Simulation summary

According to DFT-PBE, orthorhombic InGaAsBi in Pmm2 (in the unit cell of InGaAsSb) (remark: doubtful) has a density of states within about 0.2 eV of the Fermi level of 0.068 states/eV per atom. According to rev-vdW-DF2, trigonal PbVCO in P3m1 has a formation energy of -0.50 eV per atom. At the DFT-PBE level, Zn3InGaO6 in R3m (at 15 GPa) shows a change in volume of -8.176 %. According to revTPSS, Cr2B in I4/mcm has a density of states within about 0.2 eV of the Fermi level of 0.837 states/eV per atom. At the PET-OMat-S (machine-learned potential) level, orthorhombic Hf3MoN2 in Amm2 shows a formation energy of -1.05 eV per atom. At the PBE+D3(BJ) level, orthorhombic Sn5CdO6 in Pmm2 (in the unit cell of Sn5ZnO6) shows a density of states within about 0.4 eV of the Fermi level of 0.123 states/eV per atom. According to PBE+U, weberite Na2NiGaF7 has a volume of 12.8 Å³ per atom. At the DFT-PBE level, hexagonal sodium antimonide ((0001)-plane biaxial strain: -0.8%) shows a lowest optical phonon at the zone centre (negative if imaginary) of 52.04 cm⁻¹.